triclinic AlBr4 (space group P-1, No. 2), H_{i}^{0} defect, supercell size: 30 atoms by PBEsol => net magnetic moment of the simulation cell (spin only) 1 Bohr magnetons, highest spin moment of any atom 0.895 Bohr magnetons
monoclinic IPoSb (space group C2/m, No. 12) by vdW-DF2 => computed largest Eg near the Fermi energy 0.499 eV, computed energy of the lowest unoccupied state relative to the highest occupied state 0.499 eV
Mo3VTe8 (space group P-6m2), neutral Mo vacancy (site 1 of 2), 36-atom cell by SOGGA => computed energy of the lowest unoccupied state relative to the highest occupied state 0.000 eV
Rh2CuSi (space group P4/mmm), neutral Si-on-Cu antisite, 32-atom cell, from the pure elements by SevenNet-l3i5 (machine-learned potential) => E_form -1.41 eV